HSE06 run on TlGa3Ge4Te4 [Cm], sheet, 2 layers (remark: doubtful: the step to a band edge, which was taken from another method's bands, may not hold here) finished: IP = 4.69 eV
PBEsol run on orthorhombic PtHfSi2 [Pmn21], V_Pt⁰, pure-element reservoirs, 32-atom supercell finished: energy of formation = 2.15 eV
LDA run on cubic ordered Sn0.5Ge0.5(110) surface [F-43m], d_slab = 6.5 Å, hydrogen termination finished: IP = 4.45 eV
PBEsol run on cubic Cu2Ni(311) surface [Fm-3m], slab thickness = 11.4 Å finished: workfunction = 4.51 eV
PBE run on BP (boron monophosphide), (110)-cut slab, around 11 angstroms thick, outermost phosphorus swapped out for nitrogen finished: mean nearest-neighbour distance = 1.804 Å, vertical height h between the lowest and highest atoms = 8.697 Å, separation between a replacement atom and the closest atom in the rest of the thin film = 1.548 Å
PBE run on tetragonal PtGe4(101) surface [P4/nbm], slab thickness = 7.6 Å finished: electronic density of states near the Fermi level (within about 0.2 eV) = 0.293 states/eV per atom
PBE run on rhombohedral MgSiN2 (magnesium silicon nitride) [R-3m], Au_Mg, 1 out of 7 finished: substitutional energy = 6.65 eV
PBEsol run on Cs2PbSnCl6 [P4/m] finished: a-axis lattice constant = 7.740 Å, unit cell dimension c = 5.632 Å, calculated density = 3.959 g/cc, mean nearest-neighbour distance = 2.937 Å, average nearest-neighbor distance around Cs (CN = 8) = 3.698 Å
PBE run on orthorhombic AuCsSe [Cmcm], Cu_i⁰, pure-element reservoirs, 24-atom supercell finished: energy of formation = 2.02 eV
PET-OMat-S (machine-learned potential) run on Mo4W2CoIr [Pm] finished: K_0 = 265 GPa
PBEsol run on monoclinic ordered NiGe0.5Si0.5(010) surface [P21/m], slab thickness = 10.1 Å finished: specific surface energy = 1.89 J/m²
optB86b-vdW run on CoNiSi4 [P4/mmm] finished: electronic density of states near the Fermi level (within about 0.4 eV) = 0.195 states/eV per atom
r2SCAN+D3(BJ)-ATM run on monoclinic SnGe3Si2N8 [Pm], V_N⁰ (site 4 of 8), 28-atom supercell (remark: doubtful) finished: net spin magnetic moment per cell = 0.500 μ_B, maximum local spin moment = 0.032 μ_B
PBEsol run on orthorhombic ordered Hf0.75Zr0.25O2 [Pmm2], V_O⁰ (site 5 of 6), 24-atom supercell finished: calculated maximum gap around the Fermi energy = 2.440 eV, calculated HOMO-LUMO energy gap ΔE_HL = 0.900 eV
r2SCAN run on monoclinic Sn6CuAu5 [C2/m], V_Sn⁰ (next to 6 Au), pure-element reservoirs, 36-atom supercell (remark: doubtful: it includes the strain energy of another functional's geometry) finished: energy of formation = 0.97 eV
PET-MAD-S 1.6 (machine-learned potential) run on In3NPAs [P3m1] finished: elastic stiffness coefficient c44 = 26.62 GPa, polycrystalline Poisson's ratio ν (Hill average) = 0.319, empirically estimated Vickers hardness = 4.619 GPa, polycrystalline longitudinal sound velocity = 4.527 km/s, transverse acoustic velocity v_T in polycrystalline form = 2.333 km/s, elastic-constant Debye temperature T_D = 274.0 K
PBE run on hexagonal TlSr2AsI2 [P-6m2], V_As⁰, +0.75% biaxial epitaxial strain on (0001) (ordered-phase indexing), 24-atom simulation cell (remark: doubtful) finished: calculated maximum gap around the Fermi energy = 0.203 eV
TPSS run on rhombohedral Bi2MnTe4 [R-3m], 2D sheet, N = 2 layers finished: conduction band minimum below the vacuum level = 4.02 eV
rev-vdW-DF2 run on rhombohedral TaCu3Se3S [R3m] (remark: doubtful: it includes the strain energy of another functional's geometry) finished: heat of formation = -0.54 eV per atom
PBEsol run on RbO3Cl [R3m], (11-20) surface, 9.1 Å film finished: conduction band minimum below the vacuum level = 1.71 eV
PET-MAD-S 1.6 (machine-learned potential) run on TiVCo2Si2 [Pmn21], (100) surface, 3.6 Å film finished: specific surface energy = 2.74 J/m²
PBE run on trigonal Nb2TaZrN4 [P3m1] finished: electronic density of states near the Fermi level (within about 0.2 eV) = 0.203 states/eV per atom
PBE0@PBE run on BiS2 [C2/m], (001) surface, 22.0 Å film finished: IP = 5.61 eV
PBEsol run on tetragonal V4ScN5(101) surface [P4/mmm], slab thickness = 11.3 Å (remark: doubtful: the cells may differ in a second way, such as a distortion that only some of them made, so their differences needn't come from the stated change) finished: workfunction = 2.65 eV